r2SCAN+D4 gives N substituting for P in Ga4PAs3 in P-4m2 (1 in 4) a substitution energy E_sub of 1.3 eV. PBEsol predicts that a Br-on-Cl substitution (next to 3 K, 1 Rb and 2 Tl) in monoclinic RbK2TlCl4 in #10 (1 in 16) has a substitution energy E_sub of 0.3 eV. MS0 predicts that a Br-on-I substitution in orthorhombic gold(I) iodide in #70 (1 in 16) (remark: doubtful: it includes the strain energy of another functional's geometry) has a substitution energy E_sub of 0.0 eV. LDA gives an O-on-S substitution (site 2 of 2) in orthorhombic ordered Mg0.5Zn0.5S in #33 (1 in 16) (remark: doubtful: it includes the strain energy of another functional's geometry) a substitution energy E_sub of -1.7 eV. PBEsol predicts that a Li-on-Mn substitution in AlB2-type manganese diboride (1 in 8) (remark: not the ground state) has a substitution energy E_sub of 0.1 eV. PET-OMat-S (machine-learned potential) predicts that a Ni-on-Al substitution (5-fold site) in orthorhombic La2CuGa4Al3 in #21 (1 in 9) has a substitution energy E_sub of -0.8 eV. PBEsol predicts that a Re-on-Ta substitution in tetragonal magnesium tantalate in #136 (1 in 8) has a substitution energy E_sub of 5.6 eV. r2SCAN+SOC gives Cd substituting for Zn in Sc4AuZnGa2 in R-3m (1 in 4) a substitution energy E_sub of 0.3 eV. vdW-DF3-opt2 gives a substitutional Rh impurity (11-fold site) in omega-phase titanium (1 in 36) (remark: doubtful: it includes the strain energy of another functional's geometry) a substitution energy E_sub of -1.2 eV. PET-OMat-S (machine-learned potential) predicts that a Cd-on-Sn substitution in orthorhombic calcium orthostannate in #55 (1 in 4) has a substitution energy E_sub of 4.9 eV. vdW-DF2 predicts that a Se-on-As substitution (next to 2 Al and 2 Ga) in monoclinic Ga5Al3As2Sb6 in #6 (1 in 4) (remark: doubtful) has a substitution energy E_sub of -0.3 eV. PBEsol predicts that a Se-on-Ru substitution in TiSi2-type RuAl2 (1 in 8) has a substitution energy E_sub of 4.5 eV. HSE06 predicts that a Ga-on-Sn substitution in trigonal Ba3LaSn2O9 in #164 (1 in 4) has a substitution energy E_sub of 2.4 eV. PBEsol predicts that Pb substituting for Mg in Sr2Mg2SiGe in P4mm (1 in 8) has a substitution energy E_sub of 1.1 eV. r2SCAN predicts that a Pt-on-Ni substitution (next to 10 Cu and 2 Ni) in monoclinic Ni5Cu7 in #12 (1 in 15) has a substitution energy E_sub of -0.6 eV. PET-OMat-S+D3(BJ) (machine-learned potential) gives a Ge-on-In substitution (site 4 of 8) in monoclinic In4TeSe2S in #6 (1 in 16) a substitution energy E_sub of 1.2 eV. PBEsol predicts that a Cd-on-Nb substitution (3-fold site) in hexagonal perovskite Ba5Nb4O15 (1 in 4) has a substitution energy E_sub of 11.3 eV. SevenNet-0 (machine-learned potential) gives a Ge-on-Al substitution in monoclinic ScIn2AlN4 in #10 (1 in 4) a substitution energy E_sub of 3.3 eV. r2SCAN predicts that a Pt-on-Au substitution (site 4 of 7) in orthorhombic Au13Cu3 in #38 (1 in 26) has a substitution energy E_sub of 0.0 eV. rVV10 predicts that Ni substituting for Pd in 1T-PdSe2 in P-3m1 (1 in 9) has a substitution energy E_sub of 0.1 eV. vdW-DF3-opt1 gives an Y-on-La substitution (site 2 of 3) in rhombohedral lanthanum oxide in #148 (1 in 12) a substitution energy E_sub of -0.5 eV. mBEEF gives a Sr-on-In substitution in corundum-type indium oxide in #167 (1 in 16) (remark: doubtful: it includes the strain energy of another functional's geometry) a substitution energy E_sub of -0.2 eV. MS-B86bl predicts that a Sn-on-Ga substitution (site 3 of 4) in tetragonal Mg2ZnGa9 in #123 (1 in 18) (remark: doubtful: it includes the strain energy of another functional's geometry) has a substitution energy E_sub of 0.4 eV. r2SCAN+rVV10 predicts that Co substituting for In in In2Si2O7 in C2/m (1 in 6) has a substitution energy E_sub of 2.7 eV.